We ran TASK on interstitial H near the interface of SiO2 on relaxed Si0.75Ge0.25(001) (8.6 Å into the Si0.75Ge0.25 from interface 1, bonded to 2 Si at charge +1, bonded to 1 Si at charge -1) (remark: one site in one model; a metastable level in HSE06; its depth differs with its charge; the same calculation in HSE06 missed its lab check) and found that its E(0/-1) − E<sub>V</sub>, with E<sub>V</sub> of Si<sub>0.75</sub>Ge<sub>0.25</sub> is 0.20 eV.
We ran HISS on the H interstitial near the interface between HfO<sub>2</sub>/SiO<sub>2</sub> and Si<sub>0.75</sub>Ge<sub>0.25</sub>(001) strained to Si (3.7 Å into the Si0.75Ge0.25 from interface 1, the upper (001) face of Si0.75Ge0.25 against SiO2, bonded to 2 Si at charge +1, bonded to 1 Si at charge -1) (remark: one site in one model; the same calculation in HSE06 missed its lab check) and found that its E(+1/0) − E<sub>V</sub>, with E<sub>V</sub> of Si<sub>0.75</sub>Ge<sub>0.25</sub> is 0.75 eV and its E(0/-1) − E<sub>V</sub>, with E<sub>V</sub> of Si<sub>0.75</sub>Ge<sub>0.25</sub> is 0.84 eV.
We ran r²SCAN on B on Si's site with added H near the interface of pseudomorphic Si0.75Ge0.25 on Si(001) (0.7 Å from interface 1 on the Si<sub>0.75</sub>Ge<sub>0.25</sub> side) (remark: one site in one model; a metastable level in HSE06; the passivant doesn't stay bonded at the defect; the same calculation in HSE06 missed its lab check) and found that its E(-1/-2) − E<sub>V</sub>, with E<sub>V</sub> of Si<sub>0.75</sub>Ge<sub>0.25</sub> is 0.28 eV.